formula  space group  system  method  remark  result
InGaZnO₄  P2/m, monoclinic  Mg on the Zn site complexed with N on the O site, cation-ordered structure, O site coordinated by 2 Ga + 2 Zn (mean distance 2.03 Å), total magnetic moment 1 μB for q = 0 and 0 μB for q = -1  HISS  the pair isn't bound at some charges; such values missed their lab check  emission bandwidth at 0 K for hole capture by a center of charge -1 0.51 eV
adsorbed CH₂OH on the Al/Cu-terminated (001) facet of the η2 phase of CuAl (lattice parameters a > c > b)  -  -  RPBE//rev-vdW-DF2  the same calculation in rev-vdW-DF2 missed its lab check  formation energy taking CH₄(g), H₂O(g) and H₂(g) as reference states 1.03 eV
vapor-phase ligand metathesis of TaH(CH₃)₂Cl₂ with SiH₄ giving TaH₂(CH₃)Cl₂ and SiH₃CH₃  -  -  transition-state theory with Eckart tunneling on ωB97M-V//ωB97X-D3(BJ)  not checked against measurements  log10 of the high-pressure-limit rate constant (cm³ molecule⁻¹ s⁻¹) at 100 °C -28.2; log10 of the high-pressure-limit rate constant (cm³ molecule⁻¹ s⁻¹) at 200 °C -25.3; log10 of the high-pressure-limit rate constant (cm³ molecule⁻¹ s⁻¹) at 300 °C -23.3; log10 of the high-pressure-limit rate constant (cm³ molecule⁻¹ s⁻¹) at 400 °C -22.0
Al₂O₃(0001) (α phase, bare surface)  -  band of the Hf-Cl stretch of Cl bonded to Hf (mixed with the motion of the slab's own bonds; 2 modes per cell) at the reacting site after the step HfCl4 → HfCl3* + Cl*, 1.4 nm² per periodic cell  DFT-PBEsol  other bonds also changed, which the equation doesn't show; the product may have lower forms  average bond length for the stretching mode 2.313 angstrom